Simulation summary

Task: estimate the r2SCAN meta-GGA result for BaRhInSn (R3m).
Answer: Drude plasma energy ħΩ_p 4.27 eV, root-mean-square Fermi velocity 5.75 ×10⁵ m/s, interconnect figure of merit ρλ 16.1 ×10⁻¹⁶ Ω m², ωp,min 3.53 eV, max. plasma freq. 4.59 eV and resistivity scaling figure of merit ρλ for the best axis 14.5 ×10⁻¹⁶ Ω m²